Calculations on an ordered monolayer of the phosphonic acid C6H2F5O3P (R-PO(OH)2 → RPO3H* + ½ H2, R = pentafluorophenyl) on pristine Cu(111) (2.6 molecules/nm², 1 per cell) with optB88-vdW on rev-vdW-DF2 geometries (remark: not checked against measurements) yield a monolayer formation energy per molecule from the uncoated substrate and the vapor (negative values favorable) of -1.57 eV.